Calculated properties

[HSE06] Sr3Ni3Ga4 (space group R3m), (11-20) facet, 15.4 Å film: calculated electronic band gap = 0.0 eV
[HSE06+D3] TeS2 (space group C2), sheet, 4 layers: EA = 3.7 eV
[HSE06] K2SnZrSe4 (space group P2/m), indium substitutional on zirconium (In_{Zr}), 1 in 4 (remark: doubtful): energy of substitution = 3.1 eV
[r²SCAN-L] W2S3Te (space group Cm), freestanding sheet, 2 layers (remark: doubtful): E_vac − E_VBM = 5.8 eV
[r2SCAN] Ag2Cr2SiS6 (space group C2/m), P substituting for S (3-fold site), 1 in 18 (remark: not the ground state): energy of substitution = 1.9 eV
[r²SCAN+D3(BJ)-ATM] TaW3S5Se3 (space group Pm): near-Fermi-level density of states (DOS, window half-width ≈ 0.4 eV) = 0.210 states/eV per atom
[HSE06+D3] NaH2I (space group P21/m), freestanding sheet, 2 layers (remark: doubtful: the cell may not be fully relaxed): calculated electronic band gap = 5.5 eV
[optB88-vdW] A15 V3Pd, indium substitutional on vanadium (In_{V}), 1 in 24 (remark: doubtful: it includes the strain energy of another functional's geometry): energy of substitution = 0.5 eV